First-principles data

crystal  case  theory  remark  result
InGaZnO<sub>4</sub> in the amorphous phase  O atom (bonded to 2 In and 1 Zn; 2.78 Å from the defect) at interstitial H (charge -1; as H on metal; nearest metals Ga at 1.6 Å, Ga at 2.1 Å, Zn at 3.3 Å, In at 3.3 Å and Ga at 3.3 Å)  r²SCAN  such values missed their lab check; a learned potential made the glass; usually not the lowest form at this charge  quadrupole coupling C_Q of ¹⁷O 3.60 MHz; field-gradient asymmetry η 0.25
amorphous InGaO_x (In/Ga = 1/1)  O atom (bonded to 2 In and 2 Ga; 3.77 Å from the defect) at interstitial H (charge +1; as a hydroxyl; nearest metals Ga at 2.4 Å, In at 2.7 Å, Ga at 2.8 Å, In at 2.9 Å and In at 3.1 Å)  HSE06 on r2SCAN geometries  such values missed their lab check; a learned potential made the glass; includes a lasting rearrangement of the glass  quadrupole coupling C_Q of ¹⁷O 3.21 MHz